Simulation summary

Li2YSbS4 [Imma] | r²SCAN+SOC | magnitude of the valence-band spin splitting 0.00 meV | valence-band spin-splitting constant 0.00 eV Å | spin splitting ΔCB 0.00 meV | CB spin-splitting coefficient α 0.00 eV Å
MgAu2F8 [P2_1/c] | r²SCAN+SOC | magnitude of the valence-band spin splitting 0.00 meV | valence-band spin-splitting constant 0.00 eV Å | spin splitting ΔCB 0.00 meV | CB spin-splitting coefficient α 0.00 eV Å
stibiotantalite (TaSbO4) | r²SCAN+SOC | magnitude of the valence-band spin splitting 5 meV | spin splitting ΔCB 80 meV
RbBa2IO6 [R-3] | r²SCAN+SOC | magnitude of the valence-band spin splitting 0.00 meV | valence-band spin-splitting constant 0.00 eV Å | spin splitting ΔCB 0.00 meV | CB spin-splitting coefficient α 0.00 eV Å
Ga2SiO4F2 [Pnma] | r²SCAN+SOC | magnitude of the valence-band spin splitting 0.00 meV | valence-band spin-splitting constant 0.00 eV Å | spin splitting ΔCB 0.00 meV | CB spin-splitting coefficient α 0.00 eV Å
K2InGaF6 [R-3] | r²SCAN+SOC | magnitude of the valence-band spin splitting 0.00 meV | valence-band spin-splitting constant 0.00 eV Å | spin splitting ΔCB 0.00 meV | CB spin-splitting coefficient α 0.00 eV Å
AgSH [Aem2] | r²SCAN+SOC | magnitude of the valence-band spin splitting 0.00 meV | spin splitting ΔCB 1 meV | CB spin-splitting coefficient α 0.12 eV Å
Na2InGaF6 [R3] | r²SCAN+SOC | magnitude of the valence-band spin splitting 3 meV | spin splitting ΔCB 0.00 meV | CB spin-splitting coefficient α 0.06 eV Å